Computed values

We ran PET-OMat-S (machine-learned potential) on MoCo (space group Pm-3m, no. 221) (remark: not the ground state) and found that its volume is 13.5 Å³ per atom.
We ran PET-MAD-S 1.6 (machine-learned potential) on NaTe (space group R3m) and found that its volume is 32.2 Å³ per atom.